Q: What does LDA+SOC give for PtCd2 (Fm-3m) (remark: without LO-TO splitting)?
A: The highest-frequency Γ mode without LO–TO splitting is 149 cm^-1.

Task: estimate the HISS result for CaNiZnAl₂ (#107) (remark: without LO-TO splitting).
Answer: highest-frequency Γ mode without LO–TO splitting 316 cm^-1

Q: What does r²SCAN+D3(BJ) give for HfSSe (#156) (-1.6% biaxial strain in the (0001) plane) (remark: without LO-TO splitting)?
A: The highest-frequency Γ mode without LO–TO splitting is 333 cm^-1.

Task: estimate the PBEsol result for D022 TaPd₃ (#139) (remark: without LO-TO splitting).
Answer: highest-frequency Γ mode without LO–TO splitting 218 cm^-1

Q: What does HSE06 give for HfTiMnRh (#99) (remark: without LO-TO splitting)?
A: The highest-frequency Γ mode without LO–TO splitting is 337 cm^-1.

Q: What does vdW-DF2 give for Ba₂SrSb₂ (#164) (remark: without LO-TO splitting)?
A: The highest-frequency Γ mode without LO–TO splitting is 111 cm^-1.

Q: What does r2SCAN give for SnSiC (#44) (on the lattice of GeSiC) (remark: without LO-TO splitting)?
A: The highest-frequency Γ mode without LO–TO splitting is 756 cm^-1.

Q: What does r2SCAN give for Th₄N₄BrCl₃ (#107) (remark: without LO-TO splitting)?
A: The highest-frequency Γ mode without LO–TO splitting is 668 cm^-1.

Task: estimate the r2SCAN result for CoCuPd8 (Cmmm) (at 6 GPa) (remark: without LO-TO splitting).
Answer: highest-frequency Γ mode without LO–TO splitting 252 cm^-1

Task: estimate the HSE06 result for IrPt2Fe (Pmmm) (remark: not the ground state; doubtful; without LO-TO splitting).
Answer: highest-frequency Γ mode without LO–TO splitting 201 cm^-1

Q: What does MACE-MPA-0 (machine-learned potential) give for AgCaAsS4 (I-4) (remark: without LO-TO splitting)?
A: The highest-frequency Γ mode without LO–TO splitting is 363 cm^-1.

Q: What does r2SCAN give for CdAgPO4 (I-4) (remark: without LO-TO splitting)?
A: The highest-frequency Γ mode without LO–TO splitting is 1007 cm^-1.